Simulation summary

DFT (r2SCAN) gives the (112) surface of Hf2Pd (I4/mcm) an electron work function of 4.1 eV. hybrid DFT (HSE06) predicts that GaIn3O6 (#146) has a calculated energy gap of 3.1 eV. DFT (r2SCAN) predicts that In2Ir (#70) has a net magnetization of 0.0 μB per atom. r2SCAN+DMFT at 600 K with J = 0.4 eV and a fixed double counting predicts that Fe2NdGe2 (#139) (j: 0.4, double counting: fixed, bands: r2scan, kelvin: 600) (remark: with mostly assumed scattering) has a paramagnetic DMFT electronic thermal conductivity at 600 K of 16.6 W/(m·K). DFT (r2SCAN) predicts that the Tl2Cs4O(01-12) surface (#166) has an ionization energy of 1.3 eV. Meep, on r2SCAN predicts that Pd12V (#204) has an extinction ratio of the wire grid at 248 nm of 19.8 dB and a transmission of the wire grid at 248 nm of 45 %. r2SCAN+U predicts that VMn2O5 (#62) has a bulk elastic modulus of 114 GPa. DFT (r2SCAN) gives BiZr2Sc (#131) a formation enthalpy of -0.3 eV per atom.